First-principles data

r2SCAN with HSE06 band edges predicts that GaAlN2 in P3m1 has a p type limit above valence band of 0.31 eV and a n type limit below conduction band of -0.45 eV.